DFT results

Crystal, Theory, Remark, Result
ZnSe1−xTex (x = 0.1875)/In0.0625Al0.4375Ga0.5P0.75Sb0.25 heterostructure (substrate: Ge(110)), HSE06+SOC, this method failed a lab check: barrier for electrons, CBO (In0.0625Al0.4375Ga0.5P0.75Sb0.25 relative to ZnSe0.8125Te0.1875) 0.155 eV
GaP1−xSbx (x = 0.4375)/Ge1−xSnx (x = 0.03125) heterostructure (substrate: Ge(110)), HSE06+SOC, this method failed a lab check: barrier for electrons, CBO (Ge0.96875Sn0.03125 relative to GaP0.5625Sb0.4375) -0.349 eV
MgS1−xSex (x = 0.0625)/InxAl1−xP (x = 0.4375) heterostructure (substrate: GaAs(110)), HSE06+SOC, this method failed a lab check: barrier for electrons, CBO (In0.4375Al0.5625P relative to MgS0.9375Se0.0625) -0.293 eV
In0.5Al0.5As0.25P0.75/InxAl1−xP (x = 0.375) heterostructure (substrate: GaAs(001)), HSE06+SOC, -, CBO (In0.375Al0.625P relative to In0.5Al0.5As0.25P0.75) -0.102 eV
InP/AlP1−xSbx (x = 0.5625) heterostructure (substrate: InP(001)), HSE06+SOC, the electron barrier from the first layer into the second and hole barrier from the first layer into the second missed their lab checks, CBO (AlP0.4375Sb0.5625 relative to InP) 0.463 eV
AlAs1−xSbx (x = 0.1875)/GaAs1−xSbx (x = 0.1875) heterostructure (substrate: AlAs0.8125Sb0.1875(001)), HSE06+SOC, -, CBO (GaAs0.8125Sb0.1875 relative to AlAs0.8125Sb0.1875) -0.296 eV
GaP1−xSbx (x = 0.3125)/GaAs heterostructure (substrate: GaAs(001)), HSE06+SOC, the electron barrier from the first layer into the second and hole barrier from the first layer into the second missed their lab checks, CBO (GaAs relative to GaP0.6875Sb0.3125) -0.371 eV
In0.4375Ga0.5625P0.3125Sb0.6875/InP heterostructure (substrate: InP(001)), HSE06+SOC, -, CBO (InP relative to In0.4375Ga0.5625P0.3125Sb0.6875) -0.266 eV; theoretical band gap of In0.4375Ga0.5625P0.3125Sb0.6875 0.551 eV
In0.25Al0.5625Ga0.1875As0.3125Sb0.6875/InAs heterostructure (substrate: GaSb(110)), HSE06+SOC, -, CBO (InAs relative to In0.25Al0.5625Ga0.1875As0.3125Sb0.6875) -1.110 eV; theoretical band gap of In0.25Al0.5625Ga0.1875As0.3125Sb0.6875 1.112 eV
In0.125Ga0.875N/In0.25Al0.75N on GaN(10−10), HSE06+SOC, the electron barrier from the first layer into the second missed its lab check, CBO (In0.25Al0.75N relative to In0.125Ga0.875N) 0.311 eV
Al0.1875Ga0.8125P0.6875Sb0.3125/Ge heterostructure (substrate: Ge(110)), HSE06+SOC, this method failed a lab check: barrier for electrons, CBO (Ge relative to Al0.1875Ga0.8125P0.6875Sb0.3125) -0.308 eV
In0.625Ga0.375As0.6875Sb0.3125/AlSb heterostructure (substrate: InAs(001)), HSE06+SOC, -, CBO (AlSb relative to In0.625Ga0.375As0.6875Sb0.3125) 1.117 eV; theoretical band gap of In0.625Ga0.375As0.6875Sb0.3125 0.216 eV